Simulation summary

When ZnCuYP2 (space group P3m1, trigonal) is calculated with hybrid DFT (HSE06), the calculated E_g^dir is 1.40 eV.
We ran hybrid DFT (HSE06) on K2TlPO4 (space group Imm2) and found that its net spin moment is 0.00 Bohr magnetons per atom.
When In2RhLi (space group Fm-3m, cubic) is calculated with DFT (r2SCAN), the net spin moment is 0.00 Bohr magnetons per atom.
We ran r2SCAN, static, by perturbation theory on RbTaWN4 (space group Pc) and found that its powder d_eff in the static limit is 7.69 pm/V and its static second-harmonic d coefficient for like polarizations in the most favorable direction is 12.41 pm/V.